According to r2SCAN+DMFT at 600 K with a fixed double counting, paramagnetic, LaCo₂Ge₂ in I4/mmm has a paramagnet's gap by DMFT of 0.0 eV, a largest instantaneous local moment along one axis by DMFT of 1.44 μB and a paramagnet's largest lasting local moment along one axis by DMFT of 0.37 μB.
At the DFT (r2SCAN) level, Rb₃Mg₂H₇ in I4/mmm shows an energy of formation of -0.33 eV/atom.